RbCrOsO6 in No. 149 by r2SCAN => average Bader volume of Rb 27.0 Å³, average Bader volume of Cr 7.2 Å³, average Bader volume of Os 9.4 Å³, average Bader volume of O 15.0 Å³
Mg5Ga3 in No. 69 by r2SCAN => average Bader volume of Mg 8.0 Å³, average Bader volume of Ga 38.2 Å³
Pd2RhGe in No. 69 by r2SCAN => average Bader volume of Pd 15.3 Å³, average Bader volume of Rh 15.2 Å³, average Bader volume of Ge 12.4 Å³
VMoB in No. 62 by r2SCAN => average Bader volume of V 9.2 Å³, average Bader volume of Mo 14.1 Å³, average Bader volume of B 10.4 Å³
shandite-type Rh3Pb2S2 by r2SCAN => average Bader volume of Rh 16.6 Å³, average Bader volume of Pb 21.5 Å³, average Bader volume of S 20.2 Å³
Pr2Re3Si5 in No. 128 by r2SCAN => average Bader volume of Pr 19.1 Å³, average Bader volume of Re 19.8 Å³, average Bader volume of Si 15.4 Å³
C10H14Cl2N10O in No. 13 by r2SCAN+rVV10 => average Bader volume of C 7.4 Å³, average Bader volume of H 3.4 Å³, average Bader volume of O 18.7 Å³, average Bader volume of N 14.9 Å³, average Bader volume of Cl 35.8 Å³
Y5SnS4 in I4/m by r2SCAN => average Bader volume of Y 15.8 Å³, average Bader volume of Sn 37.7 Å³, average Bader volume of S 28.4 Å³
Sc4CSb2N in No. 164 by r2SCAN => average Bader volume of Sc 10.7 Å³, average Bader volume of C 18.1 Å³, average Bader volume of Sb 31.3 Å³, average Bader volume of N 16.0 Å³
ZnIn4 in No. 87 by r2SCAN => average Bader volume of Zn 20.1 Å³, average Bader volume of In 24.9 Å³
Ca3Ir7B2 in No. 166 by r2SCAN => average Bader volume of Ca 12.1 Å³, average Bader volume of Ir 19.7 Å³, average Bader volume of B 6.7 Å³
K3Zn2Cl2F5 in No. 139 by r2SCAN => average Bader volume of K 17.9 Å³, average Bader volume of Zn 8.9 Å³, average Bader volume of Cl 30.5 Å³, average Bader volume of F 13.7 Å³